{"formula": "Ti(cyclo[CCHCHCHCHCH])(C6H6) adsorbed on Si/Ti-terminated C54-TiSi2(131) (axes a < b < c)", "xc": "rev-vdW-DF2", "shortest bond from adsorbate Ti to surface Si [Å]": 2.61, "shortest bond from adsorbate Ti to surface Ti [Å]": 3.02, "shortest bond from adsorbate C to surface Ti [Å]": 2.25, "shortest bond from adsorbate H to surface Ti [Å]": 2.08, "longest Ti-C bond length within the adsorbate [Å]": 2.45, "longest C-C bond length within the adsorbate [Å]": 1.45}
{"formula": "Ti(CH2)(CH3)Cp2 adsorbed on Si/Ti-terminated Ti5Si3(0001)", "xc": "rev-vdW-DF2", "remark": "a bond is so stretched that an adsorbate may be little more than its pieces; the program warned about an electronic state; an adsorbate's ring lies on the surface, and has nearly left its metal", "shortest bond from adsorbate Ti to surface Si [Å]": 2.56, "shortest bond from adsorbate Ti to surface Ti [Å]": 2.79, "shortest bond from adsorbate C to surface Si [Å]": 1.94, "shortest bond from adsorbate C to surface Ti [Å]": 2.06, "shortest bond from adsorbate H to surface Ti [Å]": 2.05, "longest Ti-C bond length within the adsorbate [Å]": 2.65}